Computed values

B1 MgO, (110) slab, film 4.5 angstroms in thickness / SevenNet-l3i5 (machine-learned potential) / surface formation energy: 2.18 J/m^2 [observed: MgO (Fm-3m): mean surface energy 1 J/m² (298 K, in vacuum or inert gas)]
tetragonal ordered Hf0.5Ti0.5N [P4/mmm], (110) slab, film 8.8 angstroms in thickness / rev-vdW-DF2 / surface formation energy: 1.77 J/m^2
pseudobrookite Fe2TiO5, (001) slab, film 15.2 angstroms in thickness / GGA-PBE (remark: not the ground state) / surface formation energy: 0.68 J/m^2
L12 AlCu3, (111) slab, film 4.3 angstroms in thickness / GGA-PBE / surface formation energy: 1.23 J/m^2
NiB [Cmcm], (100) surface, 4.3 Å film / GGA-PBEsol / surface formation energy: 2.86 J/m^2
hexagonal titanium niobium aluminum carbide (TiNbAlC) [P6_3mc], (11-20) slab, film 4.6 angstroms in thickness / GGA-PBE / surface formation energy: 2.49 J/m^2
rhombohedral Si5CGe4 [R3m], (11-20) slab, film 7.5 angstroms in thickness / DFT-LDA (remark: doubtful: it includes the strain energy of another functional's geometry) / surface formation energy: 0.94 J/m^2
epsilon-FeSi-type NiSi, (001) slab, film 8.9 angstroms in thickness / GGA-PBEsol / surface formation energy: 1.08 J/m^2
rhombohedral ordered In0.6Ga0.2Al0.2P [R3m], (11-20) slab, film 8.1 angstroms in thickness / SevenNet-0 (machine-learned potential) / surface formation energy: 0.55 J/m^2
CaGeSi [R3m], (11-20) surface, 7.8 Å film / r2SCAN meta-GGA / surface formation energy: 1.04 J/m^2
trigonal Ti2VCN2 [P3m1], (11-20) slab, film 8.9 angstroms in thickness / SevenNet-l3i5 (machine-learned potential) / surface formation energy: 2.45 J/m^2
orthorhombic ordered Hf0.5Ti0.5Ge [Amm2], (010) slab, film 5.7 angstroms in thickness / GGA-PBEsol / surface formation energy: 1.80 J/m^2
rhombohedral tantalum vanadium carbide (TaVC2) [R-3m], (11-20) slab, film 4.6 angstroms in thickness / PET-MAD-S 1.6 (machine-learned potential) / surface formation energy: 3.77 J/m^2
Ba3NBi [P63/mmc], (10-10) surface, 20.2 Å film / GGA-PBE / surface formation energy: 0.37 J/m^2
SnPbS2 [P4/mmm], (110) surface, 8.7 Å film / r2SCAN meta-GGA (remark: doubtful: it includes the strain energy of another functional's geometry) / surface formation energy: 0.29 J/m^2
MgTe [F-43m], (110) surface, 11.5 Å film / PET-OMAD-S+D3(BJ) (machine-learned potential) / surface formation energy: 0.55 J/m^2